First-principles data

Formula; Symmetry; System; Theory; Remark; Result
Fm-3m Cu(111) on Fm-3m Mg2Ge(111); -; -; r²SCAN+rVV10 with HSE06 band edges; this method failed a lab check: a barrier's change between two metals on one substrate; "n-type SBH -0.0682 eV; p-type SBH 0.489 eV"
Li2Sr3Sn2; Immm; partner: MgO(001), face: (0 0 1); r2SCAN; -; "work of adhesion to the (001) face of MgO calculated with the r²SCAN meta-GGA 0.21 J m⁻²; wetting ratio on MgO(001) (r2SCAN) 0.30; r2SCAN interfacial energy with MgO(001) 1.23 J m⁻²"
silica/Bi3Nb interface; -; -; r2SCAN; a learned potential made the glass; "EWF 4.06 eV; vacuum work function of the separated metal slab 4.11 eV; W_sep (unrelaxed) 0.038 J m⁻²"
Co21Ga2B6; Fm-3m; -; r2SCAN; -; ΔHf -0.11 eV atom⁻¹
cubic gallium antimonide (110) deposited on rhombohedral NaTmS2(0001); -; -; r²SCAN+rVV10 with HSE06 band edges; 4f levels left out; "ΔEv (GaSb relative to NaTmS2) -0.199 eV; ΔEc (GaSb relative to NaTmS2) -2.75 eV"
cubic strontium oxide (100) deposited on trigonal Hf2N2S(0001), coincidence cell 2; -; -; r²SCAN+rVV10 with HSE06 band edges; -; "ΔEv (SrO relative to Hf2N2S) -2.18 eV; ΔEc (SrO relative to Hf2N2S) 0.841 eV"
rhombohedral germanium telluride (11-20) on top of monoclinic arsenic triselenide (010); -; -; r²SCAN+rVV10; -; "interfacial work of separation 0.369 J m⁻²; smallest cross-interface atomic separation 3.26 Å; interface dipole potential 0.223 eV"
PrRu2Si2; I4/mmm; -; r2SCAN; -; V/N 17.5 Å^3/atom
AlB2-type ytterbium disilicide (11-20) on top of hexagonal ruthenium(10-10), coincidence cell 2; -; -; r²SCAN+rVV10; -; "interfacial work of separation 3.93 J m⁻²; smallest cross-interface atomic separation 2.37 Å; ΔΦ (YbSi2 relative to Ru) -0.853 eV"
ruthenium aluminide deposited on gallium arsenide (110); -; -; r²SCAN with HSE06 band edges; "this method failed a lab check: a barrier's change between two contacts on one III–V crystal; this method failed a lab check: a barrier's change between two nitrides or other such compounds on Si or Ge"; "n-type SBH 0.913 eV; p-type SBH 0.312 eV"
Fm-3m Cu(110) on Fd-3m La2Hf2O7(110); -; -; r²SCAN+rVV10; this method failed a lab check: work of separation; interfacial work of separation 0.909 J m⁻²
P-4m2 InGaP2(100) [zincblende (110)] on P-4m2 Ga2AsP(100) [zincblende (110)]; -; -; r²SCAN+rVV10; -; "interfacial work of separation 2.00 J m⁻²; smallest cross-interface atomic separation 2.34 Å; interface dipole potential 0.129 eV"
Zn0.5625Cd0.4375Se/Cd0.125Mg0.875Se on InP(001); -; -; HSE06 + spin-orbit coupling; -; "ΔEc (Cd0.125Mg0.875Se relative to Zn0.5625Cd0.4375Se) 0.674 eV; ΔEv (Zn0.5625Cd0.4375Se relative to Cd0.125Mg0.875Se) 0.698 eV; calculated bandgap of Zn0.5625Cd0.4375Se 1.78 eV; calculated bandgap of Cd0.125Mg0.875Se 3.15 eV"
rock-salt nickel oxide (100) deposited on rhombohedral KYS2(10-14); -; -; r²SCAN+rVV10 with HSE06 band edges; -; "ΔEv (NiO relative to KYS2) 0.149 eV; ΔEc (NiO relative to KYS2) 1.52 eV"
Sc4PdPt2; R-3m; partner: sapphire(0001); a learned potential, on a structure that it relaxed and DFT didn't; -; work of adhesion Wad with α-Al₂O₃(0001) from a machine-learning potential (structure relaxed with that potential, not DFT) 3.23 J m⁻²
P63/mmc Tl(0001) on R-3c In5Cl9(01-12), fit 2; -; -; r²SCAN+rVV10; -; "smallest cross-interface atomic separation 3.25 Å; interface dipole potential -0.794 eV"